1. PdSO4 [C2/c], H substituting for O (H_O) (site 2 of 2), 1 out of 32: WC theoretical energy separation between the highest filled and lowest empty states 0.363 eV
2. In6GaAs5Sb2 [Cm], Pb substituting for In (site 1 of 6), 1 in 18: HSE06 hybrid DFT theoretical energy separation between the highest filled and lowest empty states 0.000 eV
3. SnGe2Si4 [C2], Al substituting for Si (Al_Si) (site 2 of 8), 1 out of 16: DFT (PBEsol) theoretical energy separation between the highest filled and lowest empty states 0.000 eV
4. KNaSmNbO5 [P4/nmm]: HSE06 hybrid DFT theoretical energy separation between the highest filled and lowest empty states 0.099 eV, maximum local spin moment 4.990 μ_B
5. ordered Sr1.25Ca0.75Si [Pm], Sc substituting for Sr (Sc_Sr) (site 3 of 5), 1 out of 10: DFT (PBEsol) theoretical energy separation between the highest filled and lowest empty states 0.000 eV
6. Ge2Sb4STe7 [Cm], neutral antisite S on the Ge sublattice (S_Ge) (6-fold site), calculated in a cell of 42 atoms: DFT-LDA theoretical energy separation between the highest filled and lowest empty states 0.042 eV
7. Cd2Zn6S5Te3 [P3m1], In substituting for Zn (In_Zn) (site 5 of 6), 1 out of 18: DFT-LDA theoretical energy separation between the highest filled and lowest empty states 0.000 eV
8. Sr2H3B5O11 [C2], N substituting for O (N_O) (site 6 of 6), 1 out of 22: M05 theoretical energy separation between the highest filled and lowest empty states 3.920 eV, total spin magnetic moment of the cell 1 μ_B, maximum local spin moment 0.637 μ_B
9. InGa3Te2Se2 [R3m], neutral In vacancy, 32-atom cell: DFT-LDA (remark: doubtful: the moment doesn't fit the electron count, so bands are partly filled on this k-mesh) theoretical energy separation between the highest filled and lowest empty states 0.000 eV
10. ZrZn [Pm-3m], Ga substituting for Zn (Ga_Zn), 1 out of 16: r2SCAN+D3(BJ)-ATM theoretical energy separation between the highest filled and lowest empty states 0.000 eV
11. Sb6Se2Te7 [P1], Sn substituting for Sb (Sn_Sb) (site 6 of 6), 1 out of 12: rVV10 theoretical energy separation between the highest filled and lowest empty states 0.000 eV
12. Ge2Si [P-3m1], C substituting for Si (C_Si) (next to 3 Ge and 1 Si), 1 out of 12: r2SCAN meta-GGA theoretical energy separation between the highest filled and lowest empty states 0.068 eV